DFT results

We ran r2SCAN on Ba3CdNb2O9 [P-3m1] and found that its ε_inf is 4.62, its lowest optical phonon frequency ω_opt(Γ) is 69 1/cm and its frequency of the highest optical mode at the Γ point (LO–TO splitting included) is 816 1/cm.
We ran r2SCAN on YRuB2 [Pnma] and found that its compression modulus is 191 GPa.
We ran spin-polarised G0W0 from r²SCAN (with PBEsol+U's spin-orbit coupling added) on CaVO2 [R-3m] (start: r²SCAN) and found that its r2SCAN+G0W0 band gap with SOC is 2.87 eV, its exchange splitting of the conduction band edge from G0W0 on top of r2SCAN including spin-orbit coupling is 0.00 eV and its r2SCAN+G0W0+SOC separation between the conduction band edge and the lowest unoccupied d state is 0.06 eV.
We ran Boltzmann equation in r²SCAN on Mg2Al3CrS8 [R-3m] and found that its off-diagonal fraction κOD/κL at room temperature (BTE, r2SCAN) is 3.45 % and its average phonon linewidth-to-frequency ratio at room temperature from the Boltzmann transport equation with r2SCAN is 1.06 %.
We ran r2SCAN on Zr3Si [P42/n] and found that its width of the energy window where the principal components of Re ε differ in sign is 0.00 eV, its C* is 5, its lightness L* is 78, its a* (redness/greenness) is 1, its CIELAB b* is 5.2 and its plasma energy (minimum over polarisation directions) is 1.40 eV.
When NaIrO3 [Cmcm] is calculated with r2SCAN, the net spin moment is 0.00 μB per atom.
We ran r2SCAN on the (110) Fe5Si2B surface [I4/mcm] and found that its γ_surf is 2.19 J/m2.
When GaAlTe3 [Cc] is calculated with perturbation theory (r²SCAN), the high-frequency dielectric constant ε∞ used in the AMSET calculation is 8.6.
We ran Boltzmann equation in r²SCAN+U on O3-NaCrO2 [R-3m] (remark: without scattering by spins) and found that its κL,max/κL,min at room temperature from the r²SCAN+U phonon BTE is 2.86, its lowest directional κL at room temperature (r2SCAN+U, phonon BTE) is 11.01 W m-1 K-1 and its average lattice thermal conductivity at room temperature (r2SCAN+U) is 24.66 W m-1 K-1.
When W2SeS3 [P3m1] is calculated with vdW-DF-cx, the net spin moment is 0.00 μB per atom.
When BaU2O7 [I41/amd] is calculated with strained cells' stresses (r²SCAN), the P-wave modulus M as provided to AMSET is 135 GPa.
We ran r2SCAN on CuCdAlTe3 [Cm] and found that its maximum directional lattice thermal conductivity at room temperature from the Boltzmann transport equation with r2SCAN is 6.17 W m-1 K-1.
We ran harmonic phonons (r²SCAN+U, with PBEsol+U's Born charges) on CuMnVO4 [Cmcm] (element: Cu) and found that its one-dimensional root-mean-square displacement of copper at 0 K from r2SCAN+U is 0.0603 Å and its one-dimensional root-mean-square displacement of copper at 298 K from r2SCAN+U is 0.159 Å.
When GaNb3O9 [Pmma] is calculated with r2SCAN, the net spin moment is 0.00 μB per atom.
We ran r²SCAN+DMFT at 600 K with no U on the anions, paramagnetic, from the conductivity under 0.5 eV on Ti5N4 [I4/m] and found that its DMFT plasma frequency from the optical conductivity below 0.5 eV is 4.46 eV.
We ran HSE06 on Zr3Al2N [P4132] and found that its mean free path above which phonons carry half of the heat at room temperature (Boltzmann transport, HSE06) is 68.8 nm and its relative contribution of four-phonon processes to the scattering of heat-carrying modes at room temperature, from the Boltzmann transport equation with HSE06 is 2.2 %.